Computed values

formula & symmetry & system & method & result \\
\hline
Pb2Sb2O4BrCl & Amm2 & +1.6% uniaxial strain along [001] & GGA-PBEsol & total energy per atom referenced to zero strain 0.641 meV per atom; uniaxial stress (+ tensile, − compressive) 0.668 GPa \\
tetragonal scheelite VBiO$_{4}$ & - & -1% biaxial strain in the (001) plane & SG4 & total energy per atom referenced to zero strain 1.954 meV per atom; ⟨σ$_{∥}$⟩ (tension positive) -2.302 GPa \\
Li3N & Pm-3m & +2% uniaxial strain along [001] & GGA-PBEsol & total energy per atom referenced to zero strain 1.878 meV per atom; uniaxial stress (+ tensile, − compressive) 2.081 GPa \\
Sc$_{2}$HgSe$_{2}$Te$_{2}$ & C2 & -1.5% biaxial strain in the (001) plane & N12 & total energy per atom referenced to zero strain 1.867 meV per atom; ⟨σ$_{∥}$⟩ (tension positive) -0.537 GPa \\
cubic AlP & - & +3.6% uniaxial strain along [111] & PET-OMat-S+D3(BJ) (machine-learned potential) & total energy per atom referenced to zero strain 11.81 meV per atom; uniaxial stress (+ tensile, − compressive) 5.334 GPa \\
B2PAs & P-4m2 & -1.5% biaxial strain in the (100) plane & GGA-PBEsol & total energy per atom referenced to zero strain 7.176 meV per atom; ⟨σ$_{∥}$⟩ (tension positive) -6.268 GPa \\
InCu$_{2}$LaO$_{4}$ & P$\bar{3}$m1 & +1.5% biaxial strain in the (0001) plane & AM05 & total energy per atom referenced to zero strain 2.978 meV per atom; ⟨σ$_{∥}$⟩ (tension positive) 2.158 GPa \\
SnNiAuIn & P3m1 & +0.75% biaxial strain in the (11-20) plane & PET-OMat-S (machine-learned potential) & total energy per atom referenced to zero strain 0.839 meV per atom; ⟨σ$_{∥}$⟩ (tension positive) 0.852 GPa \\